Calculations on HfO₆Sr₂Ti [Amm2, orthorhombic] (biaxially strained by -2% in the (001) plane) with DFT-PBE yield a maximum distance from Sr to its first-shell neighbors of 3.250 Å and a strain component in the direction normal to (001) of 1.551 %.